{"compound": "Pt₆AgAu", "space_group": "No. 123", "method": "WC", "near-Fermi-level density of states (DOS, window half-width ≈ 0.2 eV) [states/eV per atom]": 0.942}
{"compound": "Pb₂CoWO₆", "space_group": "No. 12", "method": "r²SCAN", "volume per atom [Å3/atom]": 12.6}
{"compound": "Ba₂MnZnO₂SeS", "space_group": "No. 156", "method": "MACE-MPA-0 (machine-learned potential)", "bulk modulus [GPa]": 51}
{"compound": "V6CrGe", "space_group": "Pm-3", "method": "MACE-MPA-0 (machine-learned potential)", "volume per atom [Å3/atom]": 12.9}